DFT results

At the r2SCAN+rVV10 with HSE06 band edges level, a F substitutional on S (F_S) in Sb₂Te₂S [R-3m] (under the most favorable growth conditions for the defect) shows a midgap formation energy of 0.78 eV.
At the r2SCAN with HSE06 band edges level, the Cl vacancy (V_Cl) in ErMoO₄Cl [C2/m] (under the most favorable growth conditions for the defect) (remark: further charges may be stable) shows a midgap formation energy of -0.05 eV.
According to r2SCAN+rVV10 with HSE06 band edges, a F substitutional on Te (F_Te) in In₂Te₃ [I4₁md] (8b site (0, 0.24, 0.23), under growth conditions most favorable to the defect) has a midgap formation energy of 1.16 eV.
According to r2SCAN with HSE06 band edges, a S substitutional on O (S_O) in AgCuO₂ [C2/m] (chemical potential limit: equilibrium with host decomposition phases) has a midgap formation energy of 6.34 eV.
At the r2SCAN with HSE06 band edges level, antisite S on the Se sublattice (S_Se) in ordered Mg₀.₄Zn₀.₆Se₀.₂S₀.₈ [I-4m2] (under the most favorable growth conditions for the defect) (remark: Its formation energy is below zero at every Fermi level, so either the crystal takes up this defect in bulk, or a competing phase that would limit it isn't listed) shows a midgap formation energy of -0.19 eV.
According to r2SCAN with HSE06 band edges, a Mg self-interstitial (Mgᵢ) in Mg₂NbN₃ [C2/c] (under the most favorable growth conditions for the defect) (remark: further charges may be stable) has a midgap formation energy of 1.47 eV.
At the r2SCAN with HSE06 band edges level, O on F's site in KY3F10 [Fm-3m] (site 32f at 0.39 0.39 0.39, in the growth that favours it most) shows a midgap formation energy of 0.86 eV.
According to r2SCAN+rVV10 with HSE06 band edges, a Br substitutional on S (Br_S) in HfS₃ [Cmcm] (growth environment most conducive to this defect, lattice site 4c (0, 0.72, 0.25)) has a midgap formation energy of 1.41 eV.
According to r2SCAN with HSE06 band edges, a Tb substitutional on Na (Tb_Na) in Na₃Sn₂ClF₆ [R-3c] (growth environment most conducive to this defect, lattice site 12c (0, 0, 0.18)) (remark: further charges may be stable) has a midgap formation energy of 1.49 eV.
At the r2SCAN with HSE06 band edges level, the Ru vacancy (V_Ru) in TiFeRuSi [F-43m] (under the most favorable growth conditions for the defect) (remark: further charges may be stable) shows a midgap formation energy of -0.09 eV.
According to r2SCAN with HSE06 band edges, Sr on Na's site in NaBH4 [P42/nmc] (in equilibrium with the phases into which the crystal would decompose) has a midgap formation energy of 0.27 eV.
At the r2SCAN+rVV10 with HSE06 band edges level, the Te vacancy (V_Te) in Al₂TeSe₂ [I4₁md] (under the most favorable growth conditions for the defect) (remark: further charges may be stable) shows a midgap formation energy of 1.92 eV.